At the PBE level, the Cu-Ni compound CuNi₃ (No. 221) (P = 8 GPa) (remark: doubtful) shows a magnetic moment per atom of 0.4 μ_B/atom.
At the PBE level, Bi2RuAlO6 (P4/mmm) (at 8 GPa) shows a magnetic moment per atom of 0.1 μ_B/atom.